Simulation summary

formula, space group, functional, result
CsCl-type YCu, -, optB86b-vdW, atomic volume 20.5 Å^3/atom
orthorhombic C4 Mg8 Mn2 Zn3, Cmmm, PBE, unit cell dimension a 9.648 Å; b-axis lattice constant 15.58 Å; cell parameter along the c axis 3.221 Å